Simulation summary

## GaAlIn2S4 [No. 5]
WC results
remark: doubtful: it includes the strain energy of another functional's geometry
E_mix (ref. InAlS2 and InGaS2, both P-1): 1.753 meV/atom